{"formula": "PdAgTl2Cl6", "sg": "Fm-3m", "case": "neutral Tl vacancy, 40-atom cell", "xc": "PBEsol+DMFT", "largest long-lived d-shell local moment in the paramagnetic state [μ_B]": 0.194, "instantaneous d-shell moment (maximum over sites) [μ_B]": 1.051}
{"formula": "MgMnAu2", "sg": "P4/mmm", "case": "(110) surface, 6.8 Å film", "xc": "PBEsol+DMFT", "largest long-lived d-shell local moment in the paramagnetic state [μ_B]": 3.882, "instantaneous d-shell moment (maximum over sites) [μ_B]": 3.946}
{"formula": "Fe4Ir7Ni intermetallic", "sg": "P-3m1, trigonal", "case": "Ru substitutional on Fe (site 1 of 2), 25% Ru-doped", "xc": "PBEsol+DMFT", "largest long-lived d-shell local moment in the paramagnetic state [μ_B]": 1.946, "instantaneous d-shell moment (maximum over sites) [μ_B]": 2.486}
{"formula": "B2 VRu", "sg": "Pm-3m", "xc": "PBEsol+DMFT", "largest long-lived d-shell local moment in the paramagnetic state [μ_B]": 0.419, "instantaneous d-shell moment (maximum over sites) [μ_B]": 1.881}
{"formula": "barium calcium manganese oxide (BaCaMn2O5)", "sg": "P4/mmm, tetragonal", "xc": "PBEsol+DMFT", "remark": "not the ground state", "largest long-lived d-shell local moment in the paramagnetic state [μ_B]": 3.831, "instantaneous d-shell moment (maximum over sites) [μ_B]": 3.927}
{"formula": "Hf2Co2Pt2ZnAl", "sg": "P-4m2, tetragonal", "xc": "PBEsol+DMFT", "largest long-lived d-shell local moment in the paramagnetic state [μ_B]": 0.902, "instantaneous d-shell moment (maximum over sites) [μ_B]": 1.558}
{"formula": "Fe2P2O7", "sg": "C2/m", "xc": "PBEsol+DMFT", "largest long-lived d-shell local moment in the paramagnetic state [μ_B]": 3.874, "instantaneous d-shell moment (maximum over sites) [μ_B]": 3.890}
{"formula": "cobalt nickel silicide (Co4NiSi5)", "sg": "P4/m, tetragonal", "case": "neutral Ni on the Si site (8-fold site), calculated in a cell of 30 atoms", "xc": "PBEsol+DMFT", "largest long-lived d-shell local moment in the paramagnetic state [μ_B]": 0.203, "instantaneous d-shell moment (maximum over sites) [μ_B]": 1.317}
{"formula": "ordered MoVS2.5Te1.5", "sg": "P3m1, trigonal", "case": "I substitutional on Te (site 1 of 3), 1-in-9 replacement", "xc": "PBEsol+DMFT", "largest long-lived d-shell local moment in the paramagnetic state [μ_B]": 0.655, "instantaneous d-shell moment (maximum over sites) [μ_B]": 1.930}
{"formula": "hexagonal Mn3Ge", "sg": "P63/mmc", "case": "Cu substituting for Ge, 1 in 6", "xc": "PBEsol+DMFT", "largest long-lived d-shell local moment in the paramagnetic state [μ_B]": 3.311, "instantaneous d-shell moment (maximum over sites) [μ_B]": 3.524}
{"formula": "barium titanium ruthenium oxide (Ba2TiRuO6)", "sg": "I4/mmm, tetragonal", "xc": "PBEsol+DMFT", "largest long-lived d-shell local moment in the paramagnetic state [μ_B]": 1.570, "instantaneous d-shell moment (maximum over sites) [μ_B]": 2.000}
{"formula": "Pt2NiAg intermetallic", "sg": "P4/mmm, tetragonal", "case": "(110) slab, 7.7 Å slab", "xc": "PBEsol+DMFT", "largest long-lived d-shell local moment in the paramagnetic state [μ_B]": 0.597, "instantaneous d-shell moment (maximum over sites) [μ_B]": 1.077, "quasiparticle mass enhancement 1/Z": 1.736}
{"formula": "titanium niobium oxide (TiNbO4)", "sg": "Cm, monoclinic", "case": "N substitutional on O (site 7 of 9), 8.33% N-doped", "xc": "PBEsol+DMFT", "largest long-lived d-shell local moment in the paramagnetic state [μ_B]": 0.374, "instantaneous d-shell moment (maximum over sites) [μ_B]": 1.449}
{"formula": "scandium niobium cobalt antimonide (ScNbCo2Sb2)", "sg": "Pmn2_1, orthorhombic", "xc": "PBEsol+DMFT", "largest long-lived d-shell local moment in the paramagnetic state [μ_B]": 0.028, "instantaneous d-shell moment (maximum over sites) [μ_B]": 1.720}
{"formula": "ordered Hf0.5Ti0.5TaO4", "sg": "Cm, monoclinic", "xc": "PBEsol+DMFT", "largest long-lived d-shell local moment in the paramagnetic state [μ_B]": 0.344, "instantaneous d-shell moment (maximum over sites) [μ_B]": 1.256}
{"formula": "zirconium palladium telluride (ZrPdTe4)", "sg": "P-3m1, trigonal", "case": "Mo substitutional on Zr, 1-in-4 replacement", "xc": "PBEsol+DMFT", "largest long-lived d-shell local moment in the paramagnetic state [μ_B]": 2.202, "instantaneous d-shell moment (maximum over sites) [μ_B]": 2.668}
{"formula": "lutetium iron germanide (LuFe4Ge2)", "sg": "P4_2/mnm, tetragonal", "xc": "PBEsol+DMFT", "largest long-lived d-shell local moment in the paramagnetic state [μ_B]": 0.795, "instantaneous d-shell moment (maximum over sites) [μ_B]": 1.931, "quasiparticle mass enhancement 1/Z": 2.086}
{"formula": "Zr2Ir2FeCo intermetallic", "sg": "C2/m, monoclinic", "xc": "PBEsol+DMFT", "largest long-lived d-shell local moment in the paramagnetic state [μ_B]": 1.676, "instantaneous d-shell moment (maximum over sites) [μ_B]": 2.303}
{"formula": "vanadium nickel silicide (VNi2Si3)", "sg": "P-4m2, tetragonal", "xc": "PBEsol+DMFT", "largest long-lived d-shell local moment in the paramagnetic state [μ_B]": 0.584, "instantaneous d-shell moment (maximum over sites) [μ_B]": 1.980}
{"formula": "LaRuAsO", "sg": "P4/nmm, tetragonal", "case": "(100) slab, 8.2 Å slab", "xc": "PBEsol+DMFT", "largest long-lived d-shell local moment in the paramagnetic state [μ_B]": 0.254, "instantaneous d-shell moment (maximum over sites) [μ_B]": 1.517, "quasiparticle mass enhancement 1/Z": 1.216}
{"formula": "Ti9Ge2Te16", "sg": "R3m, rhombohedral", "case": "distant dopant pair", "xc": "PBEsol+DMFT", "largest long-lived d-shell local moment in the paramagnetic state [μ_B]": 0.103, "instantaneous d-shell moment (maximum over sites) [μ_B]": 1.560}
{"formula": "manganese iron cobalt silicide (Mn5Fe3Co4Si4)", "sg": "P-43m, cubic", "xc": "PBEsol+DMFT", "largest long-lived d-shell local moment in the paramagnetic state [μ_B]": 2.903, "instantaneous d-shell moment (maximum over sites) [μ_B]": 3.195}
{"formula": "MnPt4Zn3 intermetallic", "sg": "Pmmm, orthorhombic", "xc": "PBEsol+DMFT", "largest long-lived d-shell local moment in the paramagnetic state [μ_B]": 3.950, "instantaneous d-shell moment (maximum over sites) [μ_B]": 4.046}
{"formula": "RuCo2PtSi2", "sg": "P4mm", "xc": "PBEsol+DMFT", "largest long-lived d-shell local moment in the paramagnetic state [μ_B]": 0.388, "instantaneous d-shell moment (maximum over sites) [μ_B]": 1.458, "quasiparticle mass enhancement 1/Z": 1.395}